[rev-vdW-DF2] solid Zr(C7H7)(C5H4Me) (C7H7 has SMILES C1=CC=C[CH-]C=C1), molecular crystal, space group P21/c, 4 formula units per primitive cell: mean Zr-C bond length = 2.412 Å, shortest intermolecular C-H contact = 2.58 Å, shortest intermolecular H-H contact = 2.18 Å, shortest intermolecular C-C contact = 3.51 Å
[rev-vdW-DF2] solid Zr(C5Me5)(CH6B)3 (CH6B has SMILES [BH3-]C), molecular crystal, space group P43, 4 formula units per primitive cell: mean Zr-C bond length = 2.522 Å, mean Zr-B bond length = 2.375 Å, shortest intermolecular B-H contact = 2.78 Å, shortest intermolecular H-H contact = 2.14 Å, shortest intermolecular C-H contact = 2.86 Å